Calculated properties

compound, space group, system, theory, remark, substitutional energy [eV]
ordered Al0.75In0.25N, No. 215, "point defect Zn_In, 1/4 substitution", PBE, -, 1.05
ordered PtS0.5SeTe0.5, No. 156, "point defect As_S, 1/4 substitution", PBE+D3(BJ), -, 0.10
SnMoS4, No. 187, "point defect Bi_Sn, 1/4 substitution", r²SCAN, doubtful: it includes the strain energy of another functional's geometry, 1.57
Cd6SSe5, No. 146, "point defect Au_Cd (site 3 of 4), 1/12 substitution", SevenNet-0 (machine-learned potential), -, 1.33